Simulation summary

## short-circuited TiN(111)/Al0.67Sc0.33N(0001)/TiN(111) capacitor with a wurtzite film and Ti-terminated electrodes, 8 cation planes thick, ordered alloy with zigzag chains of the rarer cation, rock-salt TiN strained to fit the film, abrupt single-domain model, with Nb in place of the metal of the electrode's first plane at its top interface, polarized toward the top interface, at the interface that the polarization points away from
r²SCAN+rVV10 results
remark: not checked against measurements; the electrode is strained by up to 5.6%
surface density of contacts between the film's N and the electrode's Ti: 25.3 per nm²
shortest N(film)–Ti(electrode) distance: 2.22 angstrom
average N–Ti contact length (N in the film, Ti in the electrode): 2.29 angstrom
surface density of contacts between the film's Al and the electrode's Ti: 14.5 per nm²
shortest Al(film)–Ti(electrode) distance: 2.62 angstrom
average Al–Ti contact length (Al in the film, Ti in the electrode): 2.86 angstrom